Simulation summary

Within r²SCAN, a Zn atom (bonded to 4 O; 2.28 Å from the defect) at an O vacancy holding one H (charge +1; as H on metal; the missing O was bonded to 5 Zn; nearest metals Zn at 1.9 Å, Zn at 2.3 Å, Zn at 2.3 Å, Zn at 2.4 Å and Zn at 2.7 Å) in amorphous Ga-Zn-O with Ga:Zn = 1:5 (remark: not checked against measurements; a learned potential made the glass; without the cell's charged background, about 0.2 eV higher per unit of positive charge; with the core hole its sign may differ) is found to have a Zn 1s binding energy shift in the initial-state approximation, relative to the Zn mean in the pristine film of 0.37 eV and a Zn 1s binding energy shift without final-state effects, relative to the same atom in the absence of the defect of -0.03 eV.
Within r²SCAN, a Zn atom (bonded to 4 O; 3.53 Å from the defect) at an O vacancy (charge 0; the missing O was bonded to 2 Ga and 2 Zn; nearest metals Ga at 1.5 Å, Zn at 1.5 Å, Ga at 1.9 Å, Zn at 2.9 Å and Ga at 3.5 Å) in amorphous Ga-Zn-O with Ga:Zn = 1:2 (remark: not checked against measurements; a learned potential made the glass; with the core hole its sign may differ) is found to have a Zn 1s binding energy shift in the initial-state approximation, relative to the Zn mean in the pristine film of 0.01 eV and a Zn 1s binding energy shift without final-state effects, relative to the same atom in the absence of the defect of -0.06 eV.
Within r²SCAN, a Zn atom (bonded to 4 O; 3.98 Å from the defect) at an O vacancy holding one H (charge +1; as H on metal; the missing O was bonded to 1 In and 3 Zn; nearest metals Zn at 1.9 Å, Zn at 1.9 Å, In at 2.4 Å, Zn at 2.8 Å and In at 3.0 Å) in amorphous In-Zn-O with In:Zn = 1:2 (remark: not checked against measurements; a learned potential made the glass; includes a lasting rearrangement of the glass; without the cell's charged background, about 0.2 eV higher per unit of positive charge; with the core hole its sign may differ) is found to have a Zn 1s binding energy shift in the initial-state approximation, relative to the Zn mean in the pristine film of 0.33 eV and a Zn 1s binding energy shift without final-state effects, relative to the same atom in the absence of the defect of -0.12 eV.